First-principles data

crystal & space group & case & theory & remark & electron affinity [eV] \\
\hline
Sr2PdO3 & Immm & (010) slab, 7.9 Å thick film & DFT (PBEsol) & - & 3.3 \\
ordered In0.5Ga0.5Se & R3m & 2D form, layer number N = 1 & PBEsol+D3 & doubtful & 4.1 \\
GeBiSbSe4 & - & 2D form & HSE06@PBE & doubtful & 4.8 \\
Sn2GeSe6 & C2/m & 2D form, layer number N = 1 & DFT-LDA & - & 5.5 \\
InGaP2 & Pmn21 & (100) surface, 4.0 Å film & HSE06@PBE & - & 3.4 \\
Li3AlGa2S3Se3 & Cm & (010) slab, 16.5 Å thick film & DFT (PBEsol) & - & 4.4 \\
BiSbSeTe2 & C2/m & 2D form, thickness of 2 layers & r2SCAN+D3(BJ)-ATM & - & 4.4 \\
Cd2Hg3ZnTe6 & Cm & (010) slab, 6.7 Å thick film & DFT-LDA & - & 4.0 \\
alpha-KHF2 & I4/mcm & (100) surface, 8.4 Å film & DFT (PBEsol) & - & 1.4 \\
ordered SrHf0.5Zr0.5O3 & I4/m & (100) slab, 11.5 Å thick film & DFT (PBEsol) & - & 2.2 \\
Bi6Te6SeS2 & - & 2D form & DFT-LDA & - & 4.9 \\
β-PtI2 & - & (001) slab, 13.4 Å thick film & HSE06@PBE & - & 5.2 \\